Computed values

According to revPBE, rock-salt HfN (No. 225) (remark: doubtful: it includes the strain energy of another functional's geometry) has a total energy with respect to the P63/mmc structure of -22.88 meV/atom.